Computed values

triclinic Ni24Ge7S6 (P1, #1) | r2SCAN+rVV10 | density: 7.22 g/cm³ | energy above competing phases: 40 meV/atom | cohesive energy: 4.76 eV/atom | states at Fermi level: 0.43 per eV per atom
cubic PtRbSb (P2_13, #198) | DFT-r2SCAN | density: 7.20 g/cm³ | energy above competing phases: -51 meV/atom | cohesive energy: 3.57 eV/atom | states at Fermi level: 0.20 per eV per atom
hexagonal Re3B4 (P6_3/mmc, #194) | DFT-r2SCAN | density: 14.45 g/cm³ | energy above competing phases: 231 meV/atom | cohesive energy: 6.94 eV/atom | states at Fermi level: 0.43 per eV per atom
hexagonal AlW2Hf2C3 (P6_3/mmc, #194) | DFT-r2SCAN | density: 12.78 g/cm³ | energy above competing phases: 77 meV/atom | cohesive energy: 7.43 eV/atom | states at Fermi level: 0.33 per eV per atom
NiPtSiP2Se (Pca21) | r2SCAN+rVV10 | density: 7.58 g/cm³ | energy above competing phases: 96 meV/atom | cohesive energy: 4.84 eV/atom
monoclinic Ti2Th2La3N8 (C2/m, #12) | DFT-r2SCAN | density: 7.81 g/cm³ | cohesive energy: 6.50 eV/atom | states at Fermi level: 0.224 per eV per atom
triclinic BaBi4Ti4O15 (barium bismuth titanate) (P1, #1) | DFT-r2SCAN | density: 7.26 g/cm³ | energy above competing phases: 6 meV/atom | cohesive energy: 5.54 eV/atom [experimental value: BaBi4Ti4O15 (bismuth layer structure): density 7.473 g/cm³ (theoretical (X-ray) density)]
orthorhombic SrBa2O3 (Immm, #71) | DFT-r2SCAN | density: 5.71 g/cm³ | energy above competing phases: 21 meV/atom | cohesive energy: 5.21 eV/atom
tetragonal BiNa7S2 (I4_1md, #109) | r2SCAN+rVV10 | density: 2.92 g/cm³ | energy above competing phases: 49 meV/atom | cohesive energy: 2.58 eV/atom
orthorhombic Ta6TlS4 (Pmc2_1, #26) | DFT-r2SCAN | density: 10.10 g/cm³ | energy above competing phases: 39 meV/atom | cohesive energy: 6.36 eV/atom | states at Fermi level: 0.35 per eV per atom
Y3AuO6 (C2/m) | DFT-r2SCAN | density: 6.48 g/cm³ | energy above competing phases: 13 meV/atom | cohesive energy: 6.27 eV/atom
FeAl (P4/mmm) | DFT-r2SCAN | density: 5.44 g/cm³ | cohesive energy: 4.33 eV/atom | states at Fermi level: 0.501 per eV per atom [experimental value: FeAl (Pm-3m): density 5.56 g/cm³]
Ni8RhGa (Cmmm) | DFT-r2SCAN | density: 9.53 g/cm³ | energy above competing phases: 43 meV/atom | cohesive energy: 4.66 eV/atom | states at Fermi level: 0.84 per eV per atom
tetragonal Pt3Ni5 (P4/mmm, #123) | DFT-r2SCAN | density: 14.54 g/cm³ | energy above competing phases: 17 meV/atom | cohesive energy: 5.13 eV/atom | states at Fermi level: 1.22 per eV per atom
cubic Sc27CuN26 (Fm-3m, #225), nonmagnetic calculation | DFT-r2SCAN | density: 4.36 g/cm³ | cohesive energy: 6.44 eV/atom | states at Fermi level: 0.13 per eV per atom
NaGeSiN3 (Cc) | r2SCAN+rVV10 | density: 4.11 g/cm³ | energy above competing phases: 143 meV/atom | cohesive energy: 4.76 eV/atom
Ca2NiCuAs2 (P-6m2) | BEEF-vdW | density: 4.77 g/cm³ | energy above competing phases: 5 meV/atom | states at Fermi level: 0.45 per eV per atom
Y2FeB6 (Pbam) | DFT-r2SCAN | density: 5.35 g/cm³ | energy above competing phases: 8 meV/atom | cohesive energy: 6.16 eV/atom | states at Fermi level: 0.11 per eV per atom
tetragonal Ta2Hf2Ba2RbCsO12 (P-4m2, #115) | DFT-r2SCAN | density: 8.28 g/cm³ | energy above competing phases: 27 meV/atom | cohesive energy: 6.65 eV/atom
monoclinic NiCoSi2 (P2_1/m, #11) | DFT-r2SCAN | density: 6.16 g/cm³ | energy above competing phases: 30 meV/atom | cohesive energy: 5.13 eV/atom | states at Fermi level: 0.33 per eV per atom
Nd3Os4Ge13 (Pm-3n) | DFT-r2SCAN | density: 9.35 g/cm³ | energy above competing phases: 66 meV/atom | states at Fermi level: 0.42 per eV per atom
rhombohedral WSc6O12 (R-3, #148) | DFT-r2SCAN | density: 4.98 g/cm³ | energy above competing phases: -10 meV/atom | cohesive energy: 7.03 eV/atom
rhombohedral Pt2Ho3 (R-3, #148) | DFT-r2SCAN | density: 12.45 g/cm³ | energy above competing phases: 13 meV/atom | states at Fermi level: 1.03 per eV per atom
NiTi11O24 (Pmmm) | DFT-r2SCAN | density: 4.36 g/cm³ | energy above competing phases: 34 meV/atom | cohesive energy: 6.54 eV/atom